First-principles data

DFT-r2SCAN gives LiPbP3O9 in P-1 a shortest P–O bond length of 1.48 Å, a shortest Li–O bond length of 1.97 Å and a shortest Pb–O bond length of 2.51 Å. r²SCAN+rVV10 predicts that ZnNiTe in R3m has an electron occupation of the 5p subshell per tellurium atom of 4.5 and an occupied Te 5p band center relative to the Fermi level of -3.12 eV.